DFT results

Calculations on Si_Ge in free-standing puckered monolayer GeS with rev-vdW-DF2 yield a most stable charge state for E$_F$ at midgap of 0.00 e.

Calculations on isolated Sn(ads) at step B (triangular microfacet) of Rh(111) with transition-state theory on RPBE with PBEsol's prefactor (remark: the same calculation in r2SCAN+rVV10 missed its lab check on barriers) yield a hopping rate per path along the step edge, at its foot, at 25 °C of 700000 s⁻¹, a hopping rate per path along the step edge, at its foot, at 100 °C of 1.3e+07 s⁻¹, a hopping rate per path along the step edge, at its foot, at 250 °C of 3.9e+08 s⁻¹ and a hopping rate per path along the step edge, at its foot, at 400 °C of 2.5e+09 s⁻¹.